Task: estimate the ωB97M-V//ωB97X-D3(BJ) result for the gas-phase dissociation RuF2Cl2⁻ → RuF2Cl + Cl⁻ (remark: not checked against measurements).
Answer: dissociation energy at 0 K 3.12 eV

Q: What does ωB97M-V//ωB97X-D3(BJ) give for the gas-phase dissociation ZnMe(NMe2)⁺ → Zn(NMe2) + CH3⁺ (remark: not checked against measurements; a structure keeps a stray imaginary mode)?
A: The dissociation energy at 0 K is 5.67 eV.

Q: What does ωB97M-V//ωB97X-D3(BJ) give for the gas-phase dissociation RhCp(N2)⁻ → Rh(N2)⁻ + Cp (remark: not checked against measurements)?
A: The dissociation energy at 0 K is 3.56 eV.

Q: What does ωB97M-V//ωB97X-D3(BJ) give for the fragmentation pathway [SnCl(OH)2]⁺ → Sn(OH)2 + [Cl]⁺ (gas phase) (remark: not checked against measurements)?
A: The dissociation energy at 0 K is 6.51 eV.